Q: What does r2SCAN give for MgO6Sc2Zr (R3) (remark: doubtful: two programs disagree under PBEsol)?
A: The electron effective mass is 2.11 m_e.

Q: What does rVV10 give for C12H8AgN5O3 (C2) (6 GPa)?
A: The electron effective mass is 1.75 m_e.

Task: estimate the r2SCAN result for Ge5SeSnTe5 (Cm) (+3% axial strain along [001] at fixed cross-section).
Answer: electron effective mass 0.24 m_e

Task: estimate the rVV10 result for AgCNO (Cm).
Answer: electron effective mass 1.11 m_e

Q: What does rev-vdW-DF2 give for h-BN (P63/mmc) (+0.5% uniaxial strain along [1-100])?
A: The electron effective mass is 0.52 m_e.

Task: estimate the LDA result for GaPRb (C2/m).
Answer: electron effective mass 0.21 m_e

Q: What does SOGGA11 give for delafossite copper(I) gallium oxide (R-3m)?
A: The electron effective mass is 0.51 m_e.

Q: What does LDA+U give for CdMg3O4 (Cmmm)?
A: The electron effective mass is 0.27 m_e.

Q: What does r2SCAN give for MgSe3Sr2 (P-3m1) (same cell size and shape as Sr2MgS3)?
A: The electron effective mass is 0.36 m_e.

Task: estimate the HSE06 result for LiSe2V (R3m).
Answer: electron effective mass 0.66 m_e

Q: What does r2SCAN give for InKP2S7 (C2)?
A: The electron effective mass is 1.58 m_e.

Task: estimate the PBEsol result for GeSc4SnTe8 (R3m).
Answer: electron effective mass 0.77 m_e